Simulation summary

TiGe2F8 [Pc] was studied in r2SCAN+rVV10, where its formation enthalpy equals -2.88 eV atom⁻¹. Within r2SCAN, N1 Nb3 [#62] is found to have a formation enthalpy of -0.71 eV atom⁻¹. As1 In1 O6 Si1 [#149] was studied in r2SCAN, where its formation enthalpy equals -2.05 eV atom⁻¹. Within r2SCAN, C3 O6 Sc1 Ti6 [#162] is found to have a formation enthalpy of -2.46 eV atom⁻¹. PbHf2GeTe2 [P63/mmc] was studied in r2SCAN+rVV10, where its formation enthalpy equals -0.66 eV atom⁻¹. Within HSE06+D3, Ga2 Mg2 S2 Se3 [#164] is found to have a formation enthalpy of -1.14 eV atom⁻¹. Bi1 Cd1 Pd1 Pt1 [#63] was studied in r2SCAN, where its formation enthalpy equals -0.32 eV atom⁻¹. Within HSE06, luzonite (Cu3AsS4) is found to have a formation enthalpy of -0.30 eV atom⁻¹. Experimentally, Cu3AsS4 (enargite, Pmn21) has a formation enthalpy of -179 kJ/mol (298.15 K). Within HSE06, Hf1 O8 Ta2 Zn1 [#15] is found to have a formation enthalpy of -2.90 eV atom⁻¹. Ge1 Li1 N4 V1 Zn1 [#82] was studied in r2SCAN+rVV10, where its formation enthalpy equals -0.67 eV atom⁻¹. Within r2SCAN, O6 Rb1 W2 [#65] is found to have a formation enthalpy of -2.31 eV atom⁻¹. Ba3 O8 [#51] was studied in r2SCAN, where its formation enthalpy equals -1.67 eV atom⁻¹.